compound & symmetry & case & method & bulk modulus [GPa] \\
\hline
Al6Mn5 & Immm & - & MACE-MPA-0 (machine-learned potential) & 103 \\
BaZrO3 & Pm-3m & on the lattice of BaNpO3 & PBEsol+U & 74 \\